Simulation summary

Compound & Case & Functional & Remark & Result \\
\hline
HF-modified α-quartz SiO2(0001) (initially bare, siloxane-bridged, 4.9 HF/nm²) & recoil ejection of SiF2 from the surface, T = 0 K, supercell area 1.44 nm², outward normal recoil of the whole SiF2 species, with its Si atom 1.34 Å deeper than the topmost atom and 2 Si–O bonds to the surface & HSE06 on r2SCAN geometries & not checked against measurements & unrelaxed binding energy of SiF2 (cost of removal as a neutral unit, all atoms fixed) 10.22 eV \\
originally bare monoclinic HfO2(-111) to which HBr has been added at 10.7 per nm² & recoil ejection of H3O from the surface, centre-of-mass kick of H3O away from the surface along its normal, not covalently bonded, O lying 1.57 Å below the highest atom, 1.31 nm² cell, 0 K & PBEsol on r2SCAN geometries & not checked against measurements; it's an ion on the surface but leaves neutral, so this includes moving an electron & unrelaxed binding energy of H3O (cost of removal as a neutral unit, all atoms fixed) 5.31 eV \\
uncovered Co(0001) substrate & recoil ejection of Co from the surface, kick at 25° to the outward normal, random open azimuth, to the outermost Co (tied to the surface by 9 Co-Co bonds), 0.63 nm² in-plane cell, 0 K & r2SCAN+rVV10 on r2SCAN geometries & the same calculation in r2SCAN missed its lab check on differences between elements' cohesive energies & neutral Co removal energy at frozen geometry 6.25 eV \\
(111) surface of copper, initially bare, with 1.5 hydrogen atoms added per square nanometer & recoil ejection of CuH from the surface, kick along the outward normal to the group CuH as a whole with ligands that it shared with its neighbours, which has 9 Cu-Cu and 2 H-Cu bonds to the surface and whose Cu lies 0.96 Å below the highest atom, 0.66 nm² cell at 0 K & r²SCAN & this method missed its lab check on differences between elements' cohesive energies & unrelaxed binding energy of CuH (cost of removal as a neutral unit, all atoms fixed) 4.83 eV \\